DFT results

cubic Ga8As7N in F-43m
functional: DFT-r2SCAN
bulk elastic modulus: 77 GPa

orthorhombic BiTa2O6F in Imma
functional: DFT-r2SCAN
V/N: 14.3 Å3/atom